PBEsol (partly with r²SCAN force constants) + T-matrix and Boltzmann transport gives Bi on Si's site in 4H-SiC (P63mc) (4H polytype, hexagonal (h) Si site, charge +1, no free-carrier scattering, 1e20 defects/cm³, averaged over directions) (remark: the same calculation in r2SCAN missed its lab check on dopants that give free carriers; the defect's scattering is probably a little low; from a small supercell, whose images affect the defect strongly) a suppression of the phonon thermal conductivity at 300 K of 70 % and an added lattice thermal resistivity Δ(1/κ$_L$) at 300 K of 5.5 m K/kW.